Relaxed structures from a DFT study of interstitial Ca at the Frank partial of interstitial type in Si (Fd-3m)

They can include metastable forms and reference structures, such as a clean host or a free molecule. Learned potentials proposed many of the starting structures, and made any amorphous part.

The defect in the dipole's cell (CaSi624, charge +2), relaxed in r2SCAN:
625
Lattice="20.0514 -20.3168 -0.0005 20.2121 20.3168 -0.0013 0 0 15.3992" pbc="T T T"
Si 25.355 -12.394 0.02
Si 18.645 -9.756 0.018
Si 14.113 -9.164 0.004
Si 20.893 -9.009 0.039
Si 14.13 -6.772 0.042
Si 25.557 6.786 0.041
Si 18.8 9.014 0.035
Si 25.579 9.178 0.001
Si 21.047 9.764 0.015
Si 14.333 12.391 0.017
Si 25.363 -10.051 0.057
Si 27.647 -9.528 0.101
Si 27.631 -7.148 0.116
Si 20.914 -6.658 0.078
Si 29.896 -6.58 0.129
Si 23.192 -5.97 0.098
Si 16.364 -5.899 0.067
Si 23.23 -3.595 0.138
Si 16.377 -3.519 0.117
Si 11.799 -2.812 0.119
Si 18.654 -2.738 0.127
Si 21.029 2.749 0.126
Si 27.884 2.833 0.119
Si 23.306 3.531 0.116
Si 16.447 3.602 0.138
Si 23.324 5.911 0.065
Si 16.492 5.977 0.097
Si 9.774 6.562 0.13
Si 18.771 6.664 0.076
Si 12.038 7.141 0.118
Si 12.033 9.523 0.1
Si 14.319 10.046 0.055
Si 29.81 -4.18 0.182
Si 25.514 -2.882 0.166
Si 18.703 -0.367 0.191
Si 20.977 0.377 0.191
Si 14.162 2.894 0.166
Si 9.758 4.165 0.176
Si 25.498 -0.462 0.28
Si 14.172 0.472 0.278
Si 11.913 -0.295 0.424
Si 27.753 0.314 0.426
Si 8.306 -1.339 1.472
Si 31.38 1.381 1.497
Si 6.019 -1.135 1.597
Si 33.669 1.188 1.602
Si 33.71 -1.065 1.735
Si 5.959 1.126 1.655
Si 3.85 1.959 1.739
Si 37.824 1.985 1.733
Si 22.102 18.348 1.732
Si 19.758 -19.14 1.752
Si 17.562 -15.988 1.837
Si 6.392 -4.77 1.839
Si 8.508 -3.635 1.839
Si 31.18 3.677 1.848
Si 33.306 4.792 1.844
Si 22.144 16.007 1.833
Si 19.958 19.166 1.753
Si 24.12 -16.058 1.869
Si 19.759 -15.2 1.855
Si 13.078 -13.199 1.869
Si 26.441 -13.249 1.944
Si 19.752 -12.868 1.898
Si 15.262 -12.227 1.889
Si 21.987 -12.143 1.919
Si 15.27 -9.87 1.926
Si 10.806 -9.575 1.891
Si 17.498 -9.016 1.946
Si 10.855 -7.196 1.887
Si 33.306 -4.746 1.918
Si 35.902 -1.866 1.88
Si 6.364 4.742 1.897
Si 28.834 7.212 1.887
Si 22.196 9.027 1.943
Si 28.885 9.591 1.889
Si 24.423 9.885 1.923
Si 17.716 12.144 1.917
Si 24.436 12.242 1.884
Si 19.949 12.875 1.894
Si 13.25 13.244 1.942
Si 26.617 13.221 1.864
Si 19.953 15.205 1.853
Si 28.734 -10.438 2.03
Si 22.004 -9.808 1.961
Si 24.28 -9.183 1.985
Si 30.991 -7.491 2.043
Si 24.296 -6.819 2.02
Si 17.513 -6.655 1.988
Si 26.576 -6.203 2.047
Si 12.975 -6.032 1.97
Si 19.775 -5.881 2.007
Si 35.692 -4.277 1.976
Si 12.965 -3.595 2.034
Si 19.804 -3.518 2.048
Si 15.224 -2.736 2.049
Si 24.46 2.749 2.048
Si 19.878 3.527 2.047
Si 26.718 3.611 2.035
Si 19.913 5.89 2.004
Si 26.713 6.048 1.969
Si 13.104 6.206 2.046
Si 22.174 6.666 1.985
Si 15.384 6.822 2.019
Si 8.693 7.498 2.041
Si 15.408 9.186 1.983
Si 17.684 9.809 1.956
Si 10.951 10.443 2.029
Si 26.594 -3.795 2.086
Si 22.09 -2.787 2.067
Si 22.114 -0.411 2.124
Si 17.565 0.421 2.123
Si 17.59 2.797 2.066
Si 10.79 3.157 2.135
Si 13.068 3.799 2.081
Si 28.865 -3.138 2.161
Si 15.3 -0.341 2.176
Si 24.377 0.355 2.179
Si 28.796 -0.699 2.424
Si 10.879 0.72 2.423
Si 8.83 -0.068 3.334
Si 30.84 0.097 3.347
Si 5.045 -1.928 3.543
Si 32.502 -1.576 3.628
Si 2.892 -1.156 3.648
Si 7.158 1.597 3.575
Si 34.653 1.952 3.559
Si 20.769 -18.336 3.682
Si 2.853 1.157 3.663
Si 36.818 1.216 3.662
Si 18.97 18.353 3.69
Si 20.834 -15.994 3.776
Si 23.051 -15.259 3.797
Si 16.468 -15.222 3.77
Si 16.429 -12.901 3.81
Si 23.077 -12.946 3.841
Si 18.643 -12.095 3.827
Si 11.952 -10.23 3.817
Si 9.708 -6.542 3.802
Si 5.191 -4.217 3.754
Si 9.731 -4.152 3.786
Si 32.226 -3.864 3.829
Si 36.911 -1.088 3.773
Si 7.446 3.883 3.819
Si 29.954 4.175 3.796
Si 34.509 4.242 3.761
Si 29.981 6.564 3.804
Si 32.118 7.722 3.797
Si 27.739 10.247 3.815
Si 21.059 12.104 3.824
Si 27.787 12.611 3.793
Si 16.62 12.924 3.845
Si 23.27 12.916 3.805
Si 23.237 15.237 3.764
Si 18.897 16.012 3.78
Si 25.357 -12.391 3.87
Si 25.367 -10.048 3.907
Si 18.645 -9.755 3.868
Si 14.113 -9.163 3.854
Si 20.893 -9.008 3.889
Si 14.13 -6.772 3.892
Si 20.915 -6.658 3.928
Si 23.193 -5.97 3.949
Si 16.364 -5.898 3.916
Si 23.324 5.91 3.914
Si 16.492 5.977 3.947
Si 18.771 6.663 3.925
Si 25.557 6.786 3.891
Si 18.8 9.014 3.885
Si 25.58 9.178 3.85
Si 21.048 9.764 3.865
Si 14.318 10.048 3.905
Si 14.334 12.393 3.874
Si 16.7 15.233 3.872
Si 27.652 -9.52 3.952
Si 27.642 -7.138 3.968
Si 29.906 -6.558 3.983
Si 29.915 -4.162 4.033
Si 23.229 -3.594 3.99
Si 16.377 -3.519 3.967
Si 25.512 -2.882 4.021
Si 11.799 -2.813 3.968
Si 18.653 -2.738 3.977
Si 18.703 -0.367 4.041
Si 20.977 0.377 4.041
Si 21.03 2.748 3.976
Si 27.886 2.832 3.97
Si 14.161 2.894 4.016
Si 23.307 3.531 3.966
Si 16.447 3.601 3.988
Si 9.758 4.165 4.026
Si 9.774 6.562 3.981
Si 12.038 7.141 3.967
Si 12.033 9.524 3.951
Si 25.507 -0.461 4.13
Si 14.172 0.472 4.128
Si 11.913 -0.295 4.273
Si 27.765 0.314 4.279
Si 8.307 -1.339 5.321
Si 31.383 1.364 5.333
Si 6.021 -1.135 5.446
Si 33.731 -1.1 5.536
Si 5.959 1.126 5.505
Si 33.67 1.16 5.458
Si 19.758 -19.139 5.603
Si 35.835 -1.945 5.621
Si 3.851 1.959 5.588
Si 37.829 2.005 5.598
Si 22.11 18.348 5.586
Si 19.968 19.166 5.612
Si 24.12 -16.058 5.719
Si 17.567 -15.974 5.693
Si 19.763 -15.193 5.706
Si 13.078 -13.201 5.719
Si 19.755 -12.864 5.748
Si 15.261 -12.227 5.738
Si 10.806 -9.575 5.742
Si 10.855 -7.196 5.737
Si 6.395 -4.77 5.687
Si 33.324 -4.739 5.742
Si 35.618 -4.244 5.73
Si 8.51 -3.635 5.688
Si 31.184 3.661 5.693
Si 6.364 4.741 5.747
Si 33.303 4.79 5.694
Si 28.833 7.214 5.739
Si 28.885 9.592 5.74
Si 24.437 12.241 5.733
Si 19.948 12.875 5.744
Si 26.618 13.221 5.713
Si 19.961 15.207 5.709
Si 22.151 16.007 5.685
Si 26.44 -13.25 5.794
Si 21.99 -12.139 5.769
Si 15.269 -9.87 5.775
Si 22.006 -9.805 5.81
Si 24.282 -9.18 5.835
Si 17.498 -9.016 5.796
Si 17.513 -6.655 5.838
Si 12.975 -6.032 5.82
Si 26.713 6.048 5.819
Si 22.174 6.665 5.835
Si 22.197 9.026 5.792
Si 15.409 9.184 5.832
Si 17.686 9.803 5.809
Si 24.423 9.885 5.772
Si 17.717 12.136 5.773
Si 13.244 13.253 5.793
Si 28.734 -10.44 5.879
Si 30.992 -7.495 5.89
Si 24.299 -6.817 5.87
Si 26.579 -6.199 5.896
Si 19.775 -5.881 5.856
Si 26.61 -3.792 5.932
Si 12.965 -3.595 5.884
Si 19.804 -3.518 5.898
Si 22.089 -2.786 5.917
Si 15.223 -2.737 5.899
Si 24.46 2.749 5.898
Si 17.59 2.796 5.915
Si 19.878 3.526 5.896
Si 26.719 3.612 5.885
Si 13.068 3.799 5.931
Si 19.914 5.888 5.852
Si 13.104 6.206 5.895
Si 15.384 6.822 5.868
Si 8.692 7.498 5.89
Si 10.949 10.442 5.879
Si 28.887 -3.144 5.99
Si 22.116 -0.411 5.973
Si 15.299 -0.341 6.026
Si 17.564 0.421 5.973
Si 24.381 0.355 6.027
Si 10.79 3.157 5.985
Si 28.805 -0.705 6.275
Si 10.878 0.719 6.272
Si 8.829 -0.069 7.185
Si 30.853 0.086 7.189
Si 5.051 -1.928 7.394
Si 32.522 -1.582 7.444
Si 7.158 1.596 7.425
Si 34.655 1.95 7.401
Si 20.771 -18.336 7.531
Si 2.899 -1.155 7.499
Si 36.859 -1.13 7.519
Si 2.855 1.158 7.513
Si 36.809 1.183 7.498
Si 18.94 18.354 7.529
Si 20.837 -15.994 7.626
Si 23.053 -15.258 7.647
Si 16.465 -15.216 7.62
Si 5.197 -4.217 7.604
Si 9.73 -4.151 7.636
Si 29.957 4.17 7.64
Si 34.509 4.24 7.609
Si 32.118 7.721 7.647
Si 27.786 12.612 7.644
Si 23.246 15.236 7.611
Si 16.66 15.26 7.632
Si 18.872 16.012 7.618
Si 16.428 -12.896 7.66
Si 23.078 -12.945 7.691
Si 25.357 -12.39 7.719
Si 18.643 -12.094 7.677
Si 11.952 -10.232 7.668
Si 18.645 -9.754 7.718
Si 14.113 -9.164 7.704
Si 20.894 -9.007 7.738
Si 14.13 -6.772 7.742
Si 9.708 -6.542 7.652
Si 32.235 -3.87 7.655
Si 7.445 3.882 7.669
Si 29.983 6.561 7.653
Si 25.557 6.787 7.74
Si 18.804 9.005 7.732
Si 25.579 9.178 7.7
Si 21.049 9.762 7.714
Si 27.738 10.249 7.665
Si 21.061 12.102 7.671
Si 14.336 12.391 7.713
Si 16.615 12.946 7.685
Si 23.272 12.915 7.654
Si 25.368 -10.047 7.757
Si 27.652 -9.519 7.8
Si 27.645 -7.137 7.816
Si 20.915 -6.657 7.778
Si 29.908 -6.556 7.828
Si 23.194 -5.969 7.798
Si 16.364 -5.899 7.766
Si 23.233 -3.594 7.838
Si 16.376 -3.519 7.817
Si 11.799 -2.813 7.819
Si 18.652 -2.738 7.827
Si 21.029 2.749 7.826
Si 27.888 2.83 7.818
Si 23.306 3.531 7.816
Si 16.447 3.6 7.837
Si 23.324 5.91 7.764
Si 16.492 5.975 7.796
Si 9.774 6.561 7.83
Si 18.772 6.657 7.774
Si 12.037 7.141 7.817
Si 12.033 9.522 7.799
Si 14.318 10.048 7.753
Si 29.924 -4.16 7.874
Si 25.517 -2.882 7.864
Si 18.703 -0.367 7.89
Si 20.977 0.378 7.89
Si 14.161 2.893 7.865
Si 9.757 4.165 7.875
Si 25.51 -0.461 7.978
Si 14.172 0.472 7.978
Si 11.912 -0.296 8.123
Si 27.768 0.312 8.123
Si 8.307 -1.339 9.173
Si 31.385 1.359 9.173
Si 6.021 -1.135 9.299
Si 33.672 1.155 9.299
Si 19.757 -19.141 9.449
Si 35.838 -1.947 9.418
Si 33.733 -1.105 9.364
Si 5.959 1.126 9.356
Si 3.851 1.959 9.439
Si 37.826 1.998 9.423
Si 22.105 18.348 9.429
Si 19.962 19.165 9.441
Si 17.566 -15.98 9.535
Si 6.395 -4.77 9.54
Si 35.618 -4.245 9.526
Si 8.51 -3.635 9.539
Si 31.184 3.656 9.54
Si 33.303 4.786 9.542
Si 19.967 15.205 9.533
Si 22.154 16.007 9.526
Si 24.12 -16.058 9.569
Si 19.761 -15.195 9.555
Si 26.44 -13.25 9.643
Si 13.078 -13.204 9.569
Si 19.754 -12.865 9.598
Si 15.261 -12.228 9.59
Si 21.989 -12.14 9.619
Si 15.269 -9.871 9.626
Si 10.806 -9.575 9.591
Si 17.497 -9.016 9.646
Si 10.855 -7.196 9.587
Si 33.325 -4.743 9.57
Si 6.364 4.741 9.597
Si 28.833 7.214 9.586
Si 22.196 9.026 9.643
Si 28.885 9.592 9.589
Si 24.423 9.885 9.622
Si 17.72 12.128 9.599
Si 24.437 12.242 9.584
Si 19.949 12.874 9.59
Si 13.244 13.25 9.633
Si 26.618 13.221 9.565
Si 28.734 -10.44 9.728
Si 22.006 -9.806 9.66
Si 24.281 -9.18 9.684
Si 30.992 -7.496 9.735
Si 24.299 -6.818 9.719
Si 17.513 -6.655 9.687
Si 26.579 -6.2 9.743
Si 12.975 -6.032 9.67
Si 19.775 -5.881 9.706
Si 12.965 -3.595 9.734
Si 19.803 -3.518 9.747
Si 15.223 -2.736 9.749
Si 24.46 2.75 9.747
Si 19.878 3.526 9.747
Si 26.718 3.612 9.731
Si 19.913 5.889 9.705
Si 26.713 6.048 9.668
Si 13.104 6.205 9.744
Si 22.174 6.665 9.685
Si 15.384 6.82 9.717
Si 8.692 7.497 9.739
Si 15.409 9.182 9.678
Si 17.688 9.797 9.651
Si 10.949 10.441 9.727
Si 26.609 -3.792 9.778
Si 28.885 -3.144 9.829
Si 22.089 -2.786 9.764
Si 22.115 -0.411 9.822
Si 17.565 0.421 9.822
Si 17.59 2.797 9.765
Si 10.79 3.156 9.834
Si 13.068 3.799 9.781
Si 15.3 -0.341 9.876
Si 24.379 0.355 9.873
Si 28.802 -0.706 10.122
Si 10.878 0.719 10.123
Si 8.83 -0.068 11.036
Si 30.852 0.086 11.032
Si 5.043 -1.928 11.245
Si 34.65 1.941 11.246
Si 32.519 -1.586 11.274
Si 2.889 -1.156 11.347
Si 36.891 -1.101 11.286
Si 36.815 1.206 11.339
Si 7.158 1.597 11.275
Si 20.767 -18.338 11.379
Si 2.852 1.156 11.363
Si 16.721 15.215 11.368
Si 18.958 18.354 11.372
Si 20.834 -15.996 11.475
Si 23.051 -15.26 11.497
Si 16.466 -15.226 11.468
Si 16.428 -12.903 11.51
Si 23.077 -12.946 11.541
Si 18.642 -12.097 11.526
Si 11.952 -10.231 11.517
Si 9.708 -6.542 11.502
Si 5.192 -4.217 11.454
Si 9.73 -4.151 11.487
Si 32.219 -3.872 11.472
Si 7.446 3.882 11.519
Si 29.956 4.172 11.484
Si 34.508 4.233 11.458
Si 29.981 6.562 11.501
Si 32.117 7.721 11.495
Si 27.738 10.248 11.515
Si 21.059 12.103 11.519
Si 27.787 12.612 11.494
Si 16.623 12.912 11.52
Si 23.27 12.916 11.505
Si 23.239 15.237 11.461
Si 18.908 16.012 11.453
Si 25.356 -12.391 11.569
Si 25.366 -10.048 11.606
Si 18.644 -9.756 11.568
Si 27.651 -9.521 11.649
Si 14.112 -9.163 11.553
Si 20.893 -9.009 11.588
Si 14.13 -6.772 11.592
Si 20.914 -6.658 11.627
Si 23.193 -5.97 11.647
Si 16.364 -5.899 11.616
Si 23.324 5.91 11.614
Si 16.492 5.977 11.646
Si 18.771 6.664 11.626
Si 25.557 6.786 11.59
Si 18.8 9.014 11.584
Si 25.579 9.178 11.551
Si 12.033 9.521 11.647
Si 21.048 9.764 11.564
Si 14.319 10.043 11.601
Si 14.336 12.386 11.551
Si 27.641 -7.139 11.664
Si 29.905 -6.561 11.673
Si 29.911 -4.164 11.716
Si 23.229 -3.594 11.686
Si 16.377 -3.519 11.666
Si 25.511 -2.881 11.708
Si 11.799 -2.813 11.669
Si 18.653 -2.738 11.676
Si 18.703 -0.367 11.74
Si 20.977 0.377 11.74
Si 21.03 2.748 11.676
Si 27.885 2.833 11.667
Si 14.161 2.894 11.715
Si 23.306 3.531 11.665
Si 16.447 3.601 11.688
Si 9.757 4.165 11.725
Si 9.773 6.561 11.679
Si 12.038 7.139 11.666
Si 25.503 -0.461 11.825
Si 14.172 0.472 11.828
Si 11.913 -0.295 11.973
Si 27.759 0.317 11.964
Si 8.306 -1.339 13.022
Si 31.395 1.372 13.004
Si 6.019 -1.135 13.147
Si 35.899 -1.919 13.181
Si 33.715 -1.109 13.207
Si 5.959 1.126 13.205
Si 33.68 1.155 13.158
Si 19.757 -19.142 13.3
Si 35.703 -4.331 13.252
Si 3.85 1.958 13.288
Si 37.824 1.986 13.283
Si 22.098 18.348 13.282
Si 19.953 19.165 13.298
Si 24.12 -16.059 13.419
Si 17.563 -15.988 13.388
Si 19.759 -15.2 13.405
Si 13.078 -13.2 13.417
Si 19.752 -12.868 13.447
Si 15.262 -12.228 13.438
Si 10.806 -9.575 13.441
Si 10.855 -7.196 13.437
Si 6.392 -4.77 13.389
Si 33.298 -4.777 13.369
Si 8.508 -3.635 13.389
Si 31.186 3.668 13.385
Si 6.364 4.74 13.447
Si 33.305 4.791 13.389
Si 28.833 7.213 13.436
Si 28.885 9.591 13.439
Si 24.436 12.242 13.434
Si 19.949 12.874 13.441
Si 26.617 13.221 13.414
Si 19.958 15.204 13.392
Si 22.147 16.007 13.38
Si 26.439 -13.251 13.493
Si 21.987 -12.142 13.469
Si 15.269 -9.871 13.475
Si 22.005 -9.807 13.51
Si 24.28 -9.182 13.533
Si 17.498 -9.016 13.496
Si 17.513 -6.655 13.537
Si 12.975 -6.031 13.52
Si 26.713 6.048 13.518
Si 22.174 6.666 13.535
Si 22.196 9.027 13.493
Si 15.409 9.186 13.53
Si 17.685 9.81 13.507
Si 24.423 9.885 13.472
Si 17.716 12.146 13.462
Si 13.245 13.222 13.483
Si 28.731 -10.442 13.577
Si 30.984 -7.5 13.582
Si 24.296 -6.818 13.569
Si 26.577 -6.201 13.592
Si 19.774 -5.881 13.556
Si 26.595 -3.791 13.624
Si 12.965 -3.595 13.584
Si 19.804 -3.518 13.597
Si 22.09 -2.787 13.615
Si 15.224 -2.736 13.598
Si 24.459 2.75 13.598
Si 17.59 2.797 13.615
Si 19.878 3.527 13.597
Si 26.718 3.612 13.582
Si 13.068 3.8 13.631
Si 19.913 5.89 13.554
Si 13.104 6.207 13.595
Si 15.385 6.822 13.568
Si 8.691 7.495 13.589
Si 10.948 10.436 13.577
Si 28.869 -3.137 13.665
Si 22.114 -0.411 13.672
Si 15.3 -0.341 13.725
Si 17.565 0.421 13.672
Si 24.378 0.355 13.724
Si 10.79 3.157 13.685
Si 28.777 -0.697 13.966
Si 10.878 0.719 13.972
Si 8.83 -0.068 14.884
Si 30.792 0.172 14.885
Si 5.044 -1.928 15.093
Si 7.158 1.597 15.124
Si 34.656 1.953 15.097
Si 20.768 -18.338 15.23
Si 32.396 -1.518 15.16
Si 2.89 -1.156 15.196
Si 36.873 -1.132 15.22
Si 2.853 1.156 15.213
Si 36.808 1.184 15.196
Si 18.953 18.349 15.232
Si 20.834 -15.996 15.325
Si 23.051 -15.261 15.346
Si 16.467 -15.222 15.318
Si 5.19 -4.217 15.304
Si 9.73 -4.151 15.336
Si 32.091 -3.911 15.347
Ca 34.612 -3.023 15.268
Si 29.959 4.169 15.336
Si 34.508 4.243 15.307
Si 32.118 7.721 15.345
Si 27.786 12.611 15.343
Si 16.686 15.247 15.33
Si 23.236 15.237 15.313
Si 18.892 16.009 15.316
Si 16.429 -12.9 15.359
Si 23.075 -12.948 15.391
Si 18.642 -12.096 15.376
Si 11.952 -10.231 15.367
Si 9.707 -6.542 15.351
Si 7.446 3.883 15.368
Si 29.982 6.561 15.35
Si 27.738 10.247 15.365
Si 21.059 12.105 15.372
Si 16.613 12.935 15.388
Si 23.269 12.916 15.355
